compound; symmetry; functional; average volume per atom [A^3/atom]
tetragonal LaSn; I4_1/amd; r2SCAN; 32.4
cubic Pd4InBi7; P-43m; r2SCAN; 25.8
orthorhombic Nb11RuSi24; C222; r2SCAN; 15.1
InO; I4/mmm; r2SCAN; 18.2
tetragonal GeSi4C5; I-4; r2SCAN+rVV10; 10.6
monoclinic SiTe; P2_1/c; r2SCAN+rVV10; 28.9
rhombohedral Ba2Pd3Ag8Cd6; R-3m; r2SCAN; 21.2
Sn2Te5; R-3m; r2SCAN+rVV10; 31.5
orthorhombic Ba2GeO4; Pna2_1; HSE06; 17.2
orthorhombic Ti20S21; Imm2; r2SCAN+rVV10; 14.9
tetragonal Nb4CrSi3; I4/mcm; r2SCAN; 15.3
cubic ZrFeSb; F-43m; r2SCAN; 19.6